Computed values

We ran DFT-r2SCAN on Ta2Ti3NbMo10 (space group Amm2) and found that its ΔEf is -0.11 eV atom⁻¹.